First-principles data

Formula & Symmetry & Method & a-axis lattice thermal conductivity at 600 K (r2SCAN, phonon BTE) [W/m-K] & Lattice thermal conductivity along the b axis at 600 K (BTE, r2SCAN) [W/m-K] & Lattice thermal conductivity along [001] at 600 K obtained by solving the BTE with r2SCAN force constants [W/m-K] & Λ at κ$_{cum}$/κ$_{L}$ = 0.5 (r2SCAN phonon BTE, 600 K) [nm] & Average LTC at 600 K excluding isotope scattering, from r2SCAN Boltzmann transport calculations [W/m-K] & Relative weight of four-phonon processes in the scattering of heat-conducting phonons at 600 K (r2SCAN Boltzmann transport) [%] \\
\hline
B-niobium(V) oxide & #15 & r2SCAN meta-GGA & 3.71 & 3.81 & 4.31 & 11.2 & 3.83 & 10.3 \\